Calculated properties

InGaZnO4 (amorphous), O atom (bonded to 2 In and 1 Zn; 2.97 Å from the defect) at an O vacancy holding two H (charge +2; as one H on metal and a hydroxyl; the missing O was bonded to 2 In, 1 Ga and 1 Zn; nearest metals In at 2.0 Å, Zn at 2.1 Å, Ga at 2.3 Å, In at 2.8 Å and Zn at 3.2 Å) by HSE06 on r2SCAN geometries (remark: such values missed their lab check; a learned potential made the glass) => quadrupole coupling C_Q of ¹⁷O 5.82 MHz
monoclinic HfO2 [P21/c], interstitial Cu, net spin 0 μB at charge +1 and 1 μB at charge 0 by r²SCAN (remark: one charge is never the lowest (negative U); the host also self-traps holes; such values missed their lab check) => emission width at 0 K (hole capture at charge 0) 0.54 eV
(101) face of alpha-cristobalite SiO2 carrying 4.9 hydroxyls per square nanometre as single silanols, Si atom (in a molecule with no bond to the surface; bonded to H and 3 N) of intact adsorbed SiH(NMe2)3, coverage 0.61 per nm² by r2SCAN on r2SCAN+rVV10 geometries => Bader charge of Si (ground state) 2.96 e, Bader charge of Si (with the core hole, counting its charge) 2.73 e, adsorbate's gain of Bader electrons with the core hole (which overstates the charge transfer) 0.07
SiMe3(NMe2) adsorbed on Si(111), with one CH3 on each top Si atom, coverage 0.87 per nm², intact by rev-vdW-DF2//r2SCAN+rVV10 (remark: not checked against measurements) => adsorption energy (negative if bound) -0.40 eV
P at the symmetric [1-100] tilt grain boundary with (11-24) boundary plane in hcp Ru, one solute atom per 0.65 nm² by r²SCAN (remark: this method missed its lab check) => segregation energy from a substitutional site in bulk Ru (negative if bound) (most stable site) -2.22 eV
reaction Al(C2H5)* → Al* + C2H5* on Al-terminated Al3Ti(110) by r2SCAN+rVV10//rev-vdW-DF2 (remark: the same calculation in rev-vdW-DF2 missed its lab check) => activation barrier from the adsorbed reactant 1.08 eV
pristine Mo(110), one impact of a neutral 15 eV Ar atom, incident along the normal, on a line that passes 0.87 Å from Mo at the top and 0.84 Å from Mo 2.1 Å below the top, slab at 0 K, depths below the host's highest atom, negative above it by r2SCAN molecular dynamics (remark: one trajectory, not a mean) => kinetic energy of the slab (at 166.5 fs) 3.37 eV, kinetic energy of the slab (at 292.5 fs) 2.66 eV